Computed values

Q: What does DFT-r2SCAN give for SnAl2Cu13S16 (#8)?
A: The spectral bandwidth of optical hyperbolicity is 0.22 eV, the C* (CIE L*C*h) is 7, the CIE 1976 lightness (L*) is 58, the colour coordinate a* is -2, the b* color value (+ yellow, − blue) is 7 and the plasma energy (minimum over polarisation directions) is 0.44 eV.

Q: What does r2SCAN+rVV10 give for AlSi2P (#160) (temperature: 300, grain: 20)?
A: The lattice contribution to the thermal conductivity at 300 K, maximized over direction (Boltzmann equation, r2SCAN functional) is 94.94 W/(m·K), the Tr(κ_L)/3 of the isotopically pure material at 300 K (BTE, r2SCAN functional) is 91.56 W/(m·K), the τ_4ph⁻¹/τ_tot⁻¹ for heat-carrying modes (r2SCAN-BTE, T = 300 K) is 8.2 %, the thermal-conductivity-weighted median phonon mean free path at 300 K from r2SCAN BTE calculations is 245.6 nm, the κ_L along a at 300 K (BTE, r2SCAN) is 94.94 W/(m·K) and the κ_ph(300 K) parallel to b from the Peierls–Boltzmann equation at the r²SCAN level is 94.94 W/(m·K).

Q: What does HSE06, on the structure from r2SCAN+rVV10 give for Tl2SeO3 (#147)?
A: The HSE06 electronic dielectric constant is 4.33.

Task: estimate the r2SCAN+rVV10 result for CdCu2GeTe3S (#8).
Answer: total magnetic moment per atom 0.00 μ_B/atom

Q: What does strained cells' levels (r2SCAN, without spin-orbit coupling) give for CuSbTe2 (#62) (temperature: 600, bands: hse06, carriers: holes, doping: 19)?
A: The DP constant for holes is 1.7 eV.

Task: estimate the DFT-r2SCAN result for the (11-20) surface plane of PtOs3CaSb12 (#148) (remark: may be polar).
Answer: specific surface energy 1.11 J/m2

Task: estimate the DFT-r2SCAN result for the (01-12) surface plane of ZnAuCs (#166).
Answer: work function Φ 2.30 eV

Task: estimate the r2SCAN+rVV10 result for SnPrNaSe3 (#44).
Answer: D_calc 5.26 g/cm3 and decomposition energy (negative if stable) 33 meV atom⁻¹

Task: estimate the DFT-r2SCAN result for ordered LiIn0.5Al0.5 (#51).
Answer: E_f -0.27 eV per atom

Task: estimate the r2SCAN, from the optical spectrum result for Hf5N4 (#164).
Answer: Drude plasma frequency 4.82 eV

Q: What does DFT-r2SCAN give for Ni2TlO4 (#227) (remark: the magnetic order is undecided)?
A: The total magnetic moment per atom is 0.00 μ_B/atom.

Task: estimate the G0W0@r2SCAN (with r2SCAN's spin-orbit coupling added) result for thiogallate-type Al2CdS4.
Answer: calculated minimum direct band gap (G0W0+SOC) 4.70 eV and smallest vertical gap minus band gap by single-shot GW including spin-orbit effects 0.04 eV

Task: estimate the r2SCAN+U result for perovskite-type VCdO3.
Answer: D_calc 6.58 g/cm3 and decomposition energy (negative if stable) 45 meV atom⁻¹

Task: estimate the DFT-r2SCAN result for D019 PtCo3.
Answer: D_calc 12.88 g/cm3, decomposition energy (negative if stable) -49 meV atom⁻¹, E_coh 5.08 eV per atom and DOS at the Fermi level 0.49 per eV per atom

Q: What does r2SCAN+rVV10 give for the (100) surface plane of ordered Cs2Te1.5S1.5 (#1)?
A: The specific surface energy is 0.27 J/m2.

Q: What does DFT-r2SCAN give for BiYBa2O6 (#12)?
A: The E_f is -2.67 eV per atom.